DFT results

r²SCAN+rVV10 predicts that the (001) surface of Li2BaGeO4 [I-42m] has a specific surface energy of 0.9 J/m2.

r2SCAN meta-GGA gives tetragonal Rh2NbGa (112) [I4/mmm, no. 139] a specific surface energy of 1.9 J/m2.

r2SCAN meta-GGA predicts that the (331) surface of RhIr7 [Fm-3m] has a specific surface energy of 2.9 J/m2.

r²SCAN+rVV10 gives triclinic AsTeS2 (001) [P1, no. 1] a specific surface energy of 0.2 J/m2.

DFT (PBEsol) gives trigonal TiV3C2As2 (10-12) [P3m1, no. 156] a specific surface energy of 2.1 J/m2.

r2SCAN meta-GGA gives the (110) surface of MgPdTe [F-43m] a specific surface energy of 0.7 J/m2.

r2SCAN meta-GGA gives A-site-ordered perovskite YCu3V4O12 (110) a specific surface energy of 1.2 J/m2.

r2SCAN meta-GGA gives tetragonal Ta4GeB (101) [P4/mcc, no. 124] a specific surface energy of 2.9 J/m2.

r2SCAN meta-GGA gives triclinic La8Sc7IrO24 (021) [P-1, no. 2] a specific surface energy of 1.3 J/m2.

r2SCAN meta-GGA gives the (130) surface of LaGeSb [Cmcm] a specific surface energy of 0.8 J/m2.

r²SCAN+rVV10 gives the (100) surface of Ga3AlSb4 [P-43m] a specific surface energy of 0.9 J/m2.

r²SCAN+rVV10 predicts that monoclinic AuSbTe (010) [C2/c, no. 15] has a specific surface energy of 0.4 J/m2.